First-principles data

BiO<sub>4</sub>Sc [P2/c, #13] / DFT-HSE06 / computed least direct gap 2.63 eV / computed band gap with spin-orbit coupling 2.64 eV
Ga(OH)2Cl [P1] / derived from HSE06, and from the study of self-trapping (r2SCAN, with the carrier's self-interaction removed), with any spin-orbit correction / computed band gap, with any spin-orbit shift, less the depth of the self-trapped hole's level 1.75 eV
Ba3NiZn2 [Cmcm] / DFT-r2SCAN / energy of formation -0.1 eV per atom
AlHg<sub>2</sub>NaO<sub>4</sub> [P2/c, #13] / DFT-r2SCAN / density 6.77 g/cm³ / cohesive energy 3.65 eV/atom
Y<sub>2</sub>Zn [Pnma, #62], compare: mixture / DFT-PBEsol / volume in PBEsol 24.77 Å³ per atom / formation energy in PBEsol -0.253 eV per atom
Al<sub>2</sub>Bi<sub>2</sub>MgRu<sub>6</sub>Ti<sub>6</sub> [I-4m2, #119] / DFT-PBEsol / net moment 0.0 μB per atom
O<sub>4</sub>Sr<sub>2</sub>Ta [I4/mmm, #139] / r2SCAN+rVV10 / density 6.91 g/cm³ / energy above competing phases 82 meV/atom / cohesive energy 6.50 eV/atom / states at Fermi level 0.27 per eV per atom
Br<sub>2</sub>Cs<sub>4</sub>PdTe<sub>2</sub> [Cmmm, #65] / r2SCAN+rVV10 / bulk modulus 20 GPa
Cs<sub>8</sub>In<sub>2</sub>Na<sub>2</sub>OS<sub>7</sub> [P1, #1] / r2SCAN+rVV10 / density 3.99 g/cm³ / energy above competing phases 19 meV/atom / cohesive energy 3.26 eV/atom
Cd2AlSbCl4 [I41/a] / r2SCAN+rVV10 / net moment 0.0 μB per atom
CPTa<sub>2</sub> (10-11) [P6<sub>3</sub>/mmc, #194] / DFT-r2SCAN / surface energy 2.2 J/m²
K<sub>2</sub>Sc<sub>6</sub>Te<sub>9</sub> [P-3m1, #164] / r2SCAN+rVV10 / volume 30 Å³ per atom
As<sub>5</sub>Au<sub>2</sub>CsGe<sub>2</sub>La<sub>8</sub>Te<sub>2</sub> [P-3m1, #164] / r2SCAN+rVV10 / energy of formation -1.5 eV per atom
MgO<sub>5</sub>Si<sub>2</sub> [C2/c, #15] / DFT-r2SCAN / energy above competing phases 97 meV/atom
CsF<sub>12</sub>H<sub>12</sub>N<sub>3</sub>Sn<sub>4</sub> [P1, #1] / DFT-HSE06 / computed least direct gap 4.35 eV / computed band gap with spin-orbit coupling 4.32 eV
ZnBe2N2 [P-3m1] / a search for surface states (r2SCAN) / computed gap at the face 2.80 eV
NiO<sub>4</sub>Zn<sub>2</sub> [Cmmm, #65] / DFT-HSE06 / computed band gap 0.0 eV
Gd<sub>2</sub>Mn<sub>2</sub>O<sub>7</sub> [P2<sub>1</sub>, #4] / DFT-r2SCAN (remark: the magnetic order is undecided) / largest atomic moment 6.89 μB / magnetisation 0.62 T / lead of parallel spins over the best other order -2 meV per magnetic atom
Pd<sub>3</sub>W [R-3m, #166] / DFT-r2SCAN / energy of formation 0.0 eV per atom
F<sub>12</sub>LiMg<sub>4</sub>Rh (100) [I4<sub>1</sub>md, #109] / DFT-r2SCAN / adsorption energy of CO by the try's functional -2.62 eV / length of the adsorbed CO's bond 1.126 Å
Cl<sub>5</sub>La<sub>5</sub>O<sub>12</sub>SrW<sub>2</sub> [P-1, #2] / r2SCAN+rVV10 / net moment 0.0 μB per atom
Li2Ba2AgAsTe2 [P63mc] / r2SCAN+rVV10 / computed least direct gap 0.81 eV
ordered Ga<sub>1.5</sub>Al<sub>0.5</sub>O<sub>3</sub> [Pna2<sub>1</sub>, #33] / DFT-r2SCAN / volume 10 Å³ per atom
Cu<sub>2</sub>S<sub>4</sub>ScY (001) [P2<sub>1</sub>/m, #11] / DFT-r2SCAN / surface energy 0.6 J/m²